DFT results

Compound & Symmetry & Functional & Remark & Result \\
\hline
Na4Mn2(P2O7)F6 & P2/c & r2SCAN+U & - & density 3.20 g/cm3; formation energy ΔEcp relative to the most competing phases -11 meV per atom \\
Ba3Dy4O9 & R3 & r2SCAN & 4f levels left out & calculated energy band gap 4.17 eV \\